Task: estimate the PBEsol result for a (41-50)-oriented La$_{3}$Pd$_{4}$ surface in R-3, #148.
Answer: γ$_{surf}$ 1.07 J/m2

Task: estimate the r2SCAN+rVV10 result for the (101) surface of β-Li2TiO3 in C2/c.
Answer: γ$_{surf}$ 1.04 J/m2

Q: What does r2SCAN give for the (110) surface of SrGeO3 in Pm-3m?
A: The γ$_{surf}$ is 1.39 J/m2.

Task: estimate the r2SCAN result for a (213)-oriented Ni$_{2}$Si surface in I4/mmm, #139 (nonmagnetic calculation).
Answer: γ$_{surf}$ 1.73 J/m2

Task: estimate the r2SCAN+rVV10 result for a (302)-oriented CaFe2O4-type SrY$_{2}$O$_{4}$ surface.
Answer: γ$_{surf}$ 1.38 J/m2

Q: What does r2SCAN+U+rVV10 give for a (001)-oriented Sr$_{2}$CuO$_{3}$ surface in Immm, #71?
A: The γ$_{surf}$ is 0.84 J/m2.

Q: What does RPBE give for a (001)-oriented CuIn$_{3}$As$_{2}$Se$_{2}$ surface in P-4m2, #115?
A: The γ$_{surf}$ is 0.03 J/m2.

Q: What does r2SCAN give for a (01-2)-oriented Be$_{8}$Sn$_{7}$CAs$_{12}$P$_{4}$ surface in P1, #1 (remark: may be polar)?
A: The γ$_{surf}$ is 0.84 J/m2.

Task: estimate the PBEsol result for a (103)-oriented Nb$_{5}$Si$_{3}$ surface in I4/mcm, #140.
Answer: γ$_{surf}$ 2.82 J/m2

Q: What does r2SCAN+rVV10 give for a (301)-oriented Tl$_{9}$SmTe$_{6}$ surface in I4/m, #87 (remark: perhaps lowered by a distortion)?
A: The γ$_{surf}$ is 0.38 J/m2.

Task: estimate the r2SCAN result for the (310) surface of Y8Pd7AgBi8 in F-43m.
Answer: γ$_{surf}$ 1.08 J/m2

Task: estimate the r2SCAN+rVV10 result for a (131)-oriented BaYCuSe$_{3}$ surface in Cmcm, #63.
Answer: γ$_{surf}$ 0.75 J/m2

Task: estimate the r2SCAN result for the (111) surface of Tl4Nb4O13 in Pmma.
Answer: γ$_{surf}$ 0.69 J/m2

Task: estimate the r2SCAN+rVV10 result for a (001)-oriented Zr$_{2}$Au$_{3}$ surface in P4/nmm, #129.
Answer: γ$_{surf}$ 1.94 J/m2

Q: What does r2SCAN give for a (112)-oriented Fe$_{4}$Co$_{5}$ surface in I4/mmm, #139?
A: The γ$_{surf}$ is 2.85 J/m2.

Task: estimate the r2SCAN+rVV10 result for a (110)-oriented TlAs surface in P4/nmm, #129 (remark: perhaps lowered by a distortion).
Answer: γ$_{surf}$ 0.33 J/m2

Q: What does r2SCAN give for a (011)-oriented HfAu$_{3}$ surface in Pmmn, #59?
A: The γ$_{surf}$ is 1.27 J/m2.

Task: estimate the r2SCAN result for a (102)-oriented ZrTiIr surface in Pnma, #62.
Answer: γ$_{surf}$ 2.09 J/m2

Q: What does r2SCAN+rVV10 give for a (001)-oriented Cs$_{3}$Ca$_{2}$Cl$_{7}$ surface in I4/mmm, #139?
A: The γ$_{surf}$ is 0.15 J/m2.

Task: estimate the r2SCAN result for the (100) surface of V5C2 in C2/c.
Answer: γ$_{surf}$ 2.86 J/m2

Q: What does r2SCAN+rVV10 give for a (001)-oriented tetragonal WSi$_{2}$ surface in I4/mmm, #139?
A: The γ$_{surf}$ is 2.97 J/m2.

Task: estimate the r2SCAN result for a (10-11)-oriented YbMn$_{2}$Sb$_{2}$ surface in P-3m1, #164.
Answer: γ$_{surf}$ 0.52 J/m2

Q: What does r2SCAN give for a (211)-oriented Ca$_{4}$As$_{2}$S surface in I-42d, #122?
A: The γ$_{surf}$ is 0.79 J/m2.

Task: estimate the r2SCAN result for the (24-1) surface of Ba15SnO4F24 in Cm.
Answer: γ$_{surf}$ 0.35 J/m2

Q: What does r2SCAN+rVV10 give for a (510)-oriented Hf$_{5}$O$_{2}$ surface in C2/c, #15?
A: The γ$_{surf}$ is 2.18 J/m2.

Task: estimate the r2SCAN result for a (100)-oriented IrAl$_{5}$ surface in I4/mcm, #140.
Answer: γ$_{surf}$ 1.43 J/m2

Q: What does r2SCAN give for the (10-12) surface of Mn10Sn3Ge3 in P-62m?
A: The γ$_{surf}$ is 0.78 J/m2.

Task: estimate the r2SCAN+rVV10 result for a (350)-oriented Bi$_{3}$GeSe$_{6}$ surface in Cmc2$_{1}$, #36 (remark: perhaps lowered by a distortion).
Answer: γ$_{surf}$ 0.31 J/m2

Q: What does r2SCAN give for a (031)-oriented Li$_{5}$GaGe$_{2}$O$_{8}$ surface in P2$_{1}$, #4 (remark: may be polar)?
A: The γ$_{surf}$ is 1.07 J/m2.

Q: What does r2SCAN give for the (100) surface of Y7MoNi8Bi8 in F-43m?
A: The γ$_{surf}$ is 1.05 J/m2.

Q: What does r2SCAN+rVV10 give for a (110)-oriented ordered Sn$_{0.25}$Ge$_{0.5}$Si$_{0.25}$ surface in I-42d, #122?
A: The γ$_{surf}$ is 1.21 J/m2.

Q: What does r2SCAN give for a (123)-oriented Be$_{2}$PbSiP$_{4}$ surface in I-4, #82?
A: The γ$_{surf}$ is 0.91 J/m2.